First-principles data

Calculations on the Si_Al–Vac_N complex in 2H-AlN (in its lowest form at each charge) with HSE06 (remark: not checked against measurements) yield a transition level above valence band (0/-1) of 4.76 eV, a pressure coefficient of the transition level's height above the valence band (0/-1) of 8 meV/GPa and a pressure coefficient of the transition level's depth below the conduction band (0/-1) of 35 meV/GPa.
With G0W0@r²SCAN + r²SCAN relaxation energies, we obtain for the N_i defect in 3C-GaP (remark: a lower state may be missing; not converged with the cell's size; not checked against measurements) a transition level above valence band (+1/0) of 0.52 eV and a transition level above valence band (0/-1) of 1.56 eV.
With HISS, we obtain for interstitial H in 4H-SiC (space group P63mc) (net spin 0 μB at charge +1 and 1 μB at charge 0) (remark: one charge is never the lowest (negative U); this method missed its lab check) a transition level above valence band (+1/0) of 2.73 eV and a transition level below conduction band (+1/0) of 0.95 eV.
Calculations on a missing Ge atom in free-standing puckered monolayer GeSe with r²SCAN+rVV10 (remark: one charge is never the lowest in HSE06 (negative U); such values missed their lab check) yield a transition level above valence band (0/-1) of 0.76 eV, a transition level below conduction band (0/-1) of 0.84 eV and a transition level relative to the vacuum level (0/-1) of -4.22 eV.